Computed values

According to HSE06 hybrid DFT, LaV3O9 (#11) has a net spin moment of 0.0 Bohr magnetons per atom.

At the HSE06 hybrid DFT level, Ge2Te3 (#148) shows a net spin moment of 0.0 Bohr magnetons per atom.